{"compound": "Cu2RuV", "space_group": "P4/mmm", "method": "SOGGA", "density of states within about 0.2 eV of the Fermi level [states/eV per atom]": 0.763, "mean Fermi velocity [10⁵ m/s]": 2.921, "shear modulus (Hill average) [GPa]": 77.63, "Young's modulus (Hill average) [GPa]": 209.1, "elastic constant C11 [GPa]": 293.9, "elastic constant C12 [GPa]": 243.2}